Task: estimate the HSE result for Hg₂SiS₄ (space group #121).
Answer: lattice constant a 5.934 Å, lattice constant c 9.940 Å, density 5.291 g/cm³ and mean distance to the nearest neighbour 2.250 Å

Q: What does rMS-RPBEl give for Sr2PdGa3 (space group Fmmm)?
A: The density of states within about 0.4 eV of the Fermi level is 0.626 states/eV per atom.

Task: estimate the r²SCAN result for YFe2O6 (space group P-31m).
Answer: magnetic moment 0.56 μB per atom

Task: estimate the GGA-PBEsol result for Co2NiSi2 (space group P3m1).
Answer: volume 12.3 Å³ per atom

Q: What does BLYP give for LiLaSrSTe₂ (space group #63) (remark: doubtful: it includes the strain energy of another functional's geometry)?
A: The formation energy is -1.75 eV per atom.

Q: What does PBE0-1/3 give for Cu4ZrS4 (space group I-42m)?
A: The onset of strong absorption (10 per μm) is 4.522 eV, the reflectance at 589 nm is 19.53 %, the refractive index at 589 nm is 2.584, the extinction coefficient at 589 nm is 0.000, the refractive index at 193 nm is 1.883 and the extinction coefficient at 193 nm is 1.663.

Task: estimate the GGA-PBEsol result for ZrO₂ (space group #62) (at 3 GPa).
Answer: electron effective mass 0.72 electron masses

Q: What does SCAN give for ordered Ta₀.₆₂₅Nb₀.₃₇₅ (space group #123)?
A: The density of states within about 0.2 eV of the Fermi level is 1.445 states/eV per atom.

Q: What does HSE give for Cu₂Ni₂CoRh (space group #8)?
A: The magnetic moment is 0.77 μB per atom.

Task: estimate the GFN1-xTB (tight binding) result for In5GaP6 (space group P3m1) (+2% biaxial strain in the (0001) plane).
Answer: volume 26.5 Å³ per atom

Task: estimate the r²SCAN+D3(BJ) result for C12H8Br2AuN4 (space group P-1) (at 10 GPa).
Answer: longest distance from H to its first shell of neighbours 1.080 Å and change in volume -25.58 %

Task: estimate the GGA-PBEsol result for ordered AlP₀.₄As₀.₄Sb₀.₂ (space group #5).
Answer: longitudinal speed of sound in a polycrystal 6.082 km/s, transverse speed of sound in a polycrystal 3.399 km/s and elastic Debye temperature 396.2 K